Formula  Functional  Remark  Harmonic heat capacity (500 K) [J/(g K)]  Harmonic heat capacity (600 K) [J/(g K)]
glassy tin indium aluminum gallium oxide (In/(Sn+In+Al+Ga) = 0.28, Al/(Sn+In+Al+Ga) = 0.25, Ga/(Sn+In+Al+Ga) = 0.18)  r2SCAN+rVV10  a learned potential made the glass  0.518  0.537